Calculated properties

Calculations on Cd5S3Se2 (space group No. 160) ((0001)-plane biaxial strain: -1%) with optB86b-vdW yield a calculated bandgap energy of 0.58 eV.
With PBE, we obtain for TlI (space group Cmcm) a calculated bandgap energy of 2.08 eV. Experiment gives TlI (Cmcm) a band gap of 2.79 eV.
Calculations on AlGaIn2N4 (space group No. 156) (P3m1 chemical order, 10% hetero-pairs) with PBEsol (remark: doubtful: the gap is so narrow that the bands may be crossed or inverted) yield a calculated bandgap energy of 0.05 eV.
With r2SCAN, we obtain for Laves phase Bi2K ((001)-plane biaxial strain: +2.4%) a calculated bandgap energy of 0.00 eV. Experimentally, unstrained Bi2K (Fd-3m) has a band gap of 0 eV (a metal, no gap).
With r2SCAN+rVV10, we obtain for a freestanding sheet of MoSSe (+0.75% in-plane uniaxial strain perpendicular to the shortest lattice vector) a calculated bandgap energy of 1.78 eV.
With LDA, we obtain for Cr2NbHf2N5 (space group No. 160) ((0001) biaxial strain, ε∥ = -3%, ε⊥ = 0) a calculated bandgap energy of 0.00 eV.
Calculations on zinc-blende GaAs ((001) biaxial strain, ε∥ = +2%, ε⊥ = 0) with LDA yield a calculated bandgap energy of 0.00 eV. As measured, unstrained GaAs (F-43m) has a band gap of 1.43 eV (bulk).
Calculations on Zn3MgSe4 (space group No. 160) with PBEsol yield a calculated bandgap energy of 1.38 eV.
Calculations on SnGeO2 (space group No. 36) (under 4.5 GPa) with optB88-vdW yield a calculated bandgap energy of 1.30 eV.
Calculations on Ga2Ta3 (space group P4/mbm) (on the lattice of Be2Ta3) with PBEsol yield a calculated bandgap energy of 0.00 eV.
With AM05, we obtain for Ag5La (space group No. 191) a calculated bandgap energy of 0.00 eV.
With vdW-DF-cx, we obtain for AgYLiP2 (space group No. 47) (uniaxial [010] strain of +2%) a calculated bandgap energy of 0.00 eV.
Calculations on ErNbS4 (space group I-4m2) with PBEsol yield a calculated bandgap energy of 0.00 eV.
With GW (G0W0 from PBE), we obtain for Al2InP2As (space group No. 156) a calculated bandgap energy of 1.19 eV.
With HSE06@PBE, we obtain for HgZn3Se2Te2 (space group Pmm2) (-0.5% biaxial strain in the (001) plane) a calculated bandgap energy of 1.08 eV.
Calculations on GaInS2 (space group No. 6) with GW (G0W0 from PBE) yield a calculated bandgap energy of 1.90 eV.
Calculations on PtLiO6Cl (space group No. 149) with RPBE yield a calculated bandgap energy of 0.51 eV.
Calculations on AlInO3 (space group No. 194) ((0001)-plane biaxial strain: +1%) with HSE06@PBE yield a calculated bandgap energy of 3.88 eV.
With GFN1-xTB (tight binding), we obtain for a freestanding sheet of MoWSe4 (εxx = +2.4%, other strain components zero, x ∥ shortest lattice vector) a calculated bandgap energy of 1.48 eV.
Calculations on SnGeInSb3Te8 (space group Pm) (on the lattice of SnGeBiSb3Te8) with HSE06 yield a calculated bandgap energy of 0.00 eV.
Calculations on B2NAs (space group No. 44) with rVV10 yield a calculated bandgap energy of 0.00 eV.
With PBEsol, we obtain for VNiSb (space group F-43m) a calculated bandgap energy of 0.00 eV.
With HSE06, we obtain for Bi4PO4Br (space group C2/m) a calculated bandgap energy of 0.86 eV.
With PBE0@PBE, we obtain for HfCa4N4 (space group No. 2) ((100)-plane biaxial strain: +1%) a calculated bandgap energy of 2.86 eV.